RPBE predicts that lattice diffusion of Cl in fcc Rh (remark: the same calculation in r2SCAN missed its lab check) has a diffusion barrier of the Cl_RhV_Rh pair of 2.13 eV and a migration barrier of the Cl interstitial or interstitialcy of 1.23 eV.